According to GGA-PBEsol, an In atom occupying a Ga lattice site in cubic RhCoZnGa [F-43m] (site fraction 1/8) has a density of states within about 0.4 eV of the Fermi level of 0.635 states/eV per atom. According to GGA-PBEsol, a Lu atom occupying a Hf lattice site (site 2 of 4) in trigonal Hf₄S₃Se₄Te [P3m1] (site fraction 1/12) has a density of states within about 0.4 eV of the Fermi level of 0.171 states/eV per atom. At the HSE level, monoclinic Co₃Ir₃Cu₂Al₆ [Pm] shows a density of states within about 0.4 eV of the Fermi level of 0.288 states/eV per atom, a spin polarisation near the Fermi level of -8.71 % and a largest spin moment on one atom of 2.270 μB. According to r²SCAN+D3(BJ)-ATM+SOC, a neutral La-on-Pt antisite (site 4 of 4) in CaLa3Pt8 [R3m] (48-atom cell) has a density of states within about 0.4 eV of the Fermi level of 0.490 states/eV per atom. According to BEEF-vdW, a Rh atom occupying an Al lattice site in hexagonal AlB₂ [P6/mmm] (site fraction 1/18) has a density of states within about 0.4 eV of the Fermi level of 0.147 states/eV per atom. According to HISS, neutral N in an interstitial position in monoclinic ZrAsS [C2/m] (supercell size: 30 atoms) has a density of states within about 0.4 eV of the Fermi level of 0.085 states/eV per atom. According to mTASK, a neutral Cd-on-P antisite defect in tetragonal Pt₅CdP [P4/mmm] (supercell size: 28 atoms) has a density of states within about 0.4 eV of the Fermi level of 0.529 states/eV per atom. According to GGA-PBEsol, a Si atom occupying a B lattice site (site 4 of 4) in trigonal AlB₂P₃ [P3m1] (8.33% Si doping) has a density of states within about 0.4 eV of the Fermi level of 0.172 states/eV per atom. According to mBEEF, a P atom occupying a S lattice site (3-fold site) in trigonal LiMn₃S₄F₂ [P-3m1] (site fraction 1/12) has a density of states within about 0.4 eV of the Fermi level of 0.320 states/eV per atom, a spin polarisation near the Fermi level of 85.22 %, a net spin moment of the cell of 35.11 μB and a largest spin moment on one atom of 4.359 μB. According to r²SCAN, a Ge atom occupying an Al lattice site (9-fold site) in tetragonal LaIrAl₆ [P4/mmm] (site fraction 1/24) has a density of states within about 0.4 eV of the Fermi level of 0.306 states/eV per atom. According to GGA-PBEsol, Cl substituting for Se (site 2 of 2) in Sn6Sb2TeSe3 [P-1] (1 in 9) has a density of states within about 0.4 eV of the Fermi level of 0.448 states/eV per atom. According to r²SCAN, a P atom occupying a Te lattice site in triclinic Ag₂Te₂Se [P-1] (site fraction 1/14) has a density of states within about 0.4 eV of the Fermi level of 0.481 states/eV per atom.